First-principles data

At the r2SCAN+rVV10//rev-vdW-DF2 level, Al(C2H5)3 adsorbate on Al/Cu-terminated η2-CuAl(001) slab (axes b < c < a) (remark: the same calculation in rev-vdW-DF2 missed its lab check; some starts fell apart, so it may be short-lived) shows a surface binding energy of the adsorbate, E_b (negative if bound) of -1.74 eV and a reaction energy of formation from solid aluminum, gaseous CH4 and gaseous H2 of 3.14 eV.
According to PBEsol, anatase TiO2 with 2 Y for Ti and 1 O vacancy in 24 formula units (lowest arrangement found, stress-free, space group Pm, the ideal anatase cell's axes a ≤ b) (remark: the same calculation in r2SCAN+rVV10 missed its lab check; the cell is polar, so this may be a frozen ferroelectric's response) has an a-axis soft-mode frequency of 129 1/cm, a wavenumber of the soft transverse optical phonon polarised along b of 239 1/cm, a polar soft-mode frequency ω_SM along c of 311 1/cm, a soft-mode fraction of the ionic dielectric tensor component ε_ion,aa of 0.12, a soft-mode fraction of the ionic dielectric constant along b of 0.18 and a ratio of the soft-mode dielectric strength to the ionic permittivity along c of 0.10.
According to r2SCAN, an fcc Cu bicrystal with substitutional Al at its Σ5 (210)[001] symmetric tilt boundary (boundary decorated with one Al atom per 0.14 nm², elongated along its normal at 0 K with the cross-section held fixed, bicrystal cell of 30 sites, smallest width 3.6 Å, interboundary distance 12 Å, strain computed from the undecorated bicrystal's length) has a distance between the Al-Cu neighbours that the load stretches most (at the highest stress) of 3.56 Å, a radius of the largest void, to the nearest nucleus, at the highest stress of 2.3 Å and a largest lateral relative displacement of neighbouring atom pairs at maximum stress of 0.2 Å.
According to r2SCAN+rVV10, a surface Ga atom (bonded to 4 O, and to N of the adsorbate; 1.0 Å below the adsorbate-free surface's top heavy atom) beside the adsorbed product of the step O-Zr(NMe2)3* + H2O → O-Zr(NMe2)2(OH)* + HNMe2 (earlier: Zr(NMe2)4 binds at O-H and loses NMe2 as HNMe2) on a-InGaZnO4 functionalized with OH at 6.9 groups/nm² (surface concentration Γ = 0.86 nm⁻²) (remark: one small patch, and a learned potential made the glass; the surface is metastable, as it has a lower form; the product may have lower forms) has a distance from Ga to its nearest bonded O neighbour of 1.87 Å, a max. Ga-O bond distance of 2.01 Å and a surface–adsorbate Ga–N bond length of 1.98 Å.
At the PBE0-D4//rev-vdW-DF2 level, solid Mo(C13H28N3)(NtBu)2Cl (C13H28N3 has SMILES CC(C)N=C([N-]C(C)C)N(C(C)C)C(C)C) (molecular crystal, sp. gr. P-1, Z(primitive) = 2, assumed isotypic with the W analogue) (remark: the same calculation in rev-vdW-DF2 missed its lab check on differences between like compounds) shows a magnitude of the static lattice energy (vibrations neglected) of 114.8 kJ mol⁻¹, a sublimation enthalpy at 298 K, estimated as the static lattice energy magnitude minus 2RT of 109.9 kJ mol⁻¹ and a D4 dispersion contribution to the static sublimation energy of 129.4 kJ mol⁻¹.
At the HSE06 on r2SCAN geometries level, an O atom (bonded to 3 Ga and 1 Zn; to 2 Ga and 1 Zn without the defect; 2.47 Å from the defect) at an O vacancy holding one H (charge -1; as H on metal; the missing O was bonded to 2 Ga and 1 Zn; nearest metals Zn at 1.7 Å, Ga at 1.9 Å, Zn at 2.5 Å, Zn at 3.0 Å and Ga at 3.1 Å) in amorphous Ga-Zn oxide (Ga:Zn = 1:1) (remark: such values missed their lab check; a learned potential made the glass; metals trap two of the electrons; includes a lasting rearrangement of the glass; the sign means little, as η is near 1) shows a ¹⁷O quadrupole coupling constant (C_Q) of -3.76 MHz.
At the r2SCAN level, interstitial C near the interface of Al2O3 on 4H-SiC(0001) (1.1 Å into the amorphous Al2O3 from interface 1, the Si face, (0001), of 4H-SiC against Al2O3, bonded to 1 Al + 2 O at charge +2, bonded to 3 Al + 1 O at charge -2, Fermi level at the VBM of 4H-SiC, against graphite) (remark: one site in one model; its depth differs with its charge; not checked against measurements) shows a defect formation energy E_f for q = -1 of 6.45 eV.
According to RPBE, H diffusion along the coincidence interface of Rh(111) with TiN(001) (near-coincidence 16:11 cell, rotated through 4.3°, TiN layer under 2.4% and -0.8% in-plane strain) (remark: the same calculation in r2SCAN missed its lab check; an idealized interface) has an interstitial H E_m ∥ [-101] of 0.25 eV and an interstitial H E_m ∥ [1-21] of 0.25 eV.
At the HSE06 ΔSCF on r2SCAN geometries level, an O atom (neighbours Ga at 1.86 Å (which has 4 O), Ga at 1.92 Å (5 O), In at 2.12 Å (5 O); 3.59 Å from the defect) at an O vacancy (charge 0; the missing O was bonded to 1 In and 2 Ga; nearest metals Ga at 1.5 Å, In at 1.8 Å, Ga at 2.3 Å, Ga at 3.2 Å and Ga at 3.4 Å) in amorphous In-Ga-O with In:Ga = 1:5 (remark: not checked against measurements; a learned potential made the glass) shows an O 1s chemical shift in binding energy, referenced to the average of all O sites in the defect-free film of -0.15 eV.
At the r2SCAN-D4/SMD//B3LYP-D4 level, wet-etch cleavage of the Si-C bond of Si(OH)3-CH2F by HF in water (cluster stand-in for an as-deposited or plasma-exposed low-k film) (3 additional explicit water molecules, 1 M etchant, associative mechanism) (remark: this method missed its lab check) shows a ΔG‡(25 °C, largest rise from reactants or any earlier minimum) of 132.5 kJ mol⁻¹ and a common logarithm of the transition-state theory (TST) rate per bond per second in 1 molar etchant at 25 °C of -10.4.
According to transition-state theory on HSE06-D3(BJ)//r2SCAN+rVV10, the etch step (*O)SiF3 + H(g) → *O• + SiHF3(g) (H• breaking the last Si-O back bond, from the Si side; once the site has reacted with 1 HF) on α-quartz SiO2(0001) at a coverage of 9.7 F nm⁻² (simulation cell of 1.44 nm²) (remark: this method missed its lab check on barriers; a lower path may exist; its electronic state is in doubt; semilocal DFT tends to lower or remove radicals' barriers) has a log10 of the elementary-step rate per free surface site in s⁻¹ from the gas at p = 1 Torr and T = 25 °C of -38.2, a log10 of the elementary-step rate per free surface site in s⁻¹ from the gas at p = 1 Torr and T = 250 °C of -19.6 and a log10 of the elementary-step rate per free surface site in s⁻¹ from the gas at p = 1 Torr and T = 600 °C of -9.7.
At the r2SCAN level, an O atom (bonded to 1 Ga and 2 Zn; 3.99 Å from the defect) at interstitial H (charge +1; as a hydroxyl; nearest metals Ga at 2.4 Å, Ga at 2.5 Å, Ga at 2.5 Å, Zn at 3.0 Å and Ga at 3.1 Å) in amorphous Ga-Zn-O with Ga:Zn = 5:1 (remark: such values missed their lab check; a learned potential made the glass) shows a ¹⁷O quadrupole coupling constant (C_Q) of 4.66 MHz and an asymmetry parameter of the nuclear quadrupole interaction of 0.85.
According to r2SCAN, I_i diffusion in Ti2N [P4_2/mnm, #136] (top of the 3D migration barrier, I in a 7Ti+3N environment, host Ti/N off-lattice) (remark: rough, from a coarse k-mesh) has a relaxation volume of 28.1 Å^3.
According to r2SCAN-D4//ωB97X-D3(BJ), the gas-phase oxygen transfer Ru(CH3)Cp(CO) + N2O → RuO(CH3)Cp(CO) + N2 (remark: the same calculation in ωB97M-V missed its lab check on activation energies; spin-contaminated; a far lower saddle may exist) has a singlet TS enthalpy relative to isolated reactants (T = 298 K) of 17.6 kJ mol⁻¹.
At the HSE06 level, a fluorine-for-oxygen substitution next to a lutetium-for-hafnium substitution in monoclinic HfO2 [P2_1/c, #14] (O sublattice position coordinated by 3 Hf atoms, mean separation 2.08 Å, total spin magnetization 0 μB (charge state 0), 1 μB (charge state -1)) (remark: depends on the cell's size) shows a (1−/0) thermodynamic transition level above the valence band edge of 5.66 eV and a (1−/0) thermodynamic transition level below the conduction band edge of 0.05 eV.
At the HSE06 level, Sc on Si's site next to vanadium (V, which isn't a vacancy) on Si's site in 4H-SiC [P63mc] (4H polytype, charge -1, spin 1/2, on the quasi-cubic site of Si and the quasi-cubic site of Si, about C1 symmetry, nucleus: Si with 4 C at 1.82 to 1.89 Å, 3.14 Å from the atom with the most spin) (remark: the isotropic part lacks core polarization) shows an eigenvalue of A(²⁹Si) closest to zero of -27.1 MHz, a middle principal silicon-29 HFC value by magnitude of -27.5 MHz and a ²⁹Si A-tensor eigenvalue of greatest magnitude of -33.4 MHz.
At the r2SCAN level, ZnO in the flat-layer P6_3/mmc-type hexagonal structure (planarity imposed), 16.7% of cation sites occupied by Ca (relaxed lattice parameters and positions (zero stress), one Zn40Ca8O48 SQS, no configurational averaging) (remark: not checked against measurements) shows an a-axis lattice parameter of 3.498 Å and a c of 4.549 Å.
According to rev-vdW-DF2, the Si-terminated (021) surface of C49-TiSi2 containing one Rh-on-Ti point defect at a depth of 4.2 Å (setting with a < c < b) (remark: the real surface would probably be partly covered by its own adatoms) has a Δz of Rh from the topmost clean-surface atoms (positive outward) of -4.40 Å, a distance of Rh from the ideal lattice position of 0.31 Å, a distance from the rhodium atom to its nearest silicon neighbor of 2.47 Å, a Bader net atomic charge Q(Rh) of -0.82 e and a max. host atom displacement of 0.11 Å.
According to LAK on r2SCAN geometries, the O atom (of those within 4 Å) whose 1s level changes most at an O vacancy (charge +2) in amorphous oxide with a metal composition of In:Ga:Zn = 2:1:2 (remark: such values missed their lab check; a learned potential made the glass; some sites include a lasting rearrangement of the glass) has a mean magnitude of the ¹⁷O quadrupolar coupling constant C_Q over the 3 sites coordinated by 2 In and 2 Zn of 2.80 MHz, a mean magnitude of the ¹⁷O quadrupolar coupling constant C_Q over the 3 sites coordinated by 3 In and 1 Zn of 1.92 MHz and a size of the quadrupole coupling C_Q of ¹⁷O, mean over the 4 sites where it's bonded to 1 In, 1 Ga and 1 Zn of 4.81 MHz.
According to r2SCAN+rVV10, the reaction Si-O + HCl → Si-Cl + H-O of one molecule with one Si-O bond in Hf2Si2O5N2 (amorphous) (transition state of attack on Si bonded to 2 O and 2 N at one representative 1.67 Å bond, displacing O bonded to 2 Si at 129° to that bond) (remark: a learned potential made the glass; other bonds change too; the highest of 2 saddles) has a QTAIM charge of the attacked Si center of 3.07 e, a Bader charge q(O) of the leaving atom of -1.54 e, a Bader charge of the chlorine from the molecule of -0.73 e and a q_Bader(transferred H) of 0.65 e.
At the ωB97M-V/C-PCM//B3LYP-D4 with no outer waters and a literature proton hydration energy level, the equilibrium between [Ca(C6H5O2)(H2O)5]⁺ + H2O and [Ca(C6H4O2)(H2O)6] + H⁺ in water (ligand, in any protonation state: catecholate) (remark: the same calculation in ωB97M-V/SMD missed its lab check) shows an acid dissociation exponent at 25 °C of 12.7.
According to r2SCAN+rVV10, a single Ir adatom on bare Si(100), with buckled dimers (p(2×2)) (including any reaction with the surface) (remark: this method missed its lab check; it reacts with the surface, and a lower structure may well be missing) has an E_bind vs. free atom (> 0 if bound) of 7.41 eV.
According to RPBE//rev-vdW-DF2, NiCl2 on the Al/Ni-terminated (110) surface of NiAl at an initial H coverage of 12.8 atoms nm⁻² (in-plane cell area 0.94 nm²) (remark: the same calculation in rev-vdW-DF2 missed its lab check on clean surfaces; the layer rearranges into a higher form than its reference, and a lower one may exist) has a surface binding energy of the adsorbate, E_b (negative if bound) of -1.80 eV and an E_ads − E_ads(clean surface), positive if weaker of 0.20 eV.
According to HSE06 ΔSCF on r2SCAN geometries, an O atom (neighbours Ga at 1.93 Å (which has 4 O), Ga at 1.93 Å (4 O), Zn at 1.99 Å (4 O), Zn at 2.20 Å (4 O); 2.36 Å from the defect) at an O vacancy (charge +2; the missing O was bonded to 1 In, 2 Ga and 1 Zn; nearest metals In at 2.2 Å, Ga at 2.3 Å, Ga at 2.3 Å, Zn at 2.4 Å and Ga at 3.2 Å) in amorphous oxide with a metal composition of In:Ga:Zn = 1:2:1 (remark: not checked against measurements; a learned potential made the glass; includes a lasting rearrangement of the glass; without the cell's charged background, about 0.2 eV higher per unit of positive charge) has an O 1s chemical shift in binding energy, referenced to the average of all O sites in the defect-free film of 1.49 eV.